DFT results

According to ωB97X-D3(BJ), gaseous S(OEt)2 (name: diethoxosulfur) has a S-O distance (center to ligand) of 1.628 Å and a O-S-O angle of 103 degrees.